Compound  Symmetry  Case  observed  Functional  Remark  Result
ordered PbSe₀.₂Te₀.₈  C2/m  (100)-oriented surface, 6.6 Å film  -  DFT-PBE  -  surface energy σ 0.35 J/m²
W4TeS7  -  sheet  -  DFT-PBEsol  doubtful  IP 5.61 eV
PtAg₃  Pm-3m  (111)-oriented surface, 4.6 Å film  -  DFT-PBEsol  -  surface energy σ 1.25 J/m²
HfTiSi2  P21/m  neutral Ti vacancy, 32-atom cell, from the pure elements  -  optB88-vdW  doubtful: it includes the strain energy of another functional's geometry  formation energy E_f 3.04 eV
gallium(II) sulfide  P6₃mc  free-standing 2D crystal, 2 layers  -  MS2  -  electron effective mass m* 0.52 mₑ
hexagonal ditantalum nitride  P-31m  -  a = 5.285, c = 4.919 Å (β); Ta2N (P63/mmc): density = 15.6 g/cm³ (300 K, bulk material)  DFT-PBE  -  crystallographic density D_x 15.43 g/cm³; nearest-neighbor distance averaged over all atoms 2.157 Å; lattice parameter a 5.317 Å; c lattice constant 4.959 Å; mean bond length at the Ta site for 3-fold coordination 2.166 Å
Li2GaAlO4  C2/m  (010) surface, 7.1 Å film  -  HSE06@PBE  -  IP 7.11 eV
ordered Sn₀.₂₅Ge₀.₇₅S₂  I-42m  -  -  PBE+D3(BJ)  -  electron effective mass m* 0.21 mₑ